Within r2SCAN+rVV10 shifted to the HSE06 gap, C26H34O8 [P1] is found to have a principal refractive index at 589 nm (21° from b) of 1.59, an index of refraction at 589 nm along a principal axis tilted 26° from a of 1.65 and a principal index of refraction at λ = 589 nm with vibration direction 32° from c of 1.67.
KLaF4 [Pnma] was studied in r2SCAN shifted to the HSE06 gap, where its n (E ∥ a, λ = 589 nm) equals 1.50, its real part of the refractive index for E ∥ b at 589 nm equals 1.52 and its c-axis refractive index at 589 nm equals 1.51.
AmCa₂O₆Sb [Pc, monoclinic] was studied in r2SCAN shifted to the HSE06 gap, where its real part of the refractive index for E ∥ b at 589 nm equals 1.90, its principal index of refraction at λ = 589 nm with vibration direction 12° from c equals 1.91 and its index of refraction at 589 nm along a principal axis tilted 23° from a equals 1.92.
Within r2SCAN+rVV10 shifted to the HSE06 gap, Zn2MnTe3 [P3m1] is found to have an ordinary index n_o at 589 nm (E ⊥ c) of 2.96 and a c-axis refractive index at 589 nm of 2.92.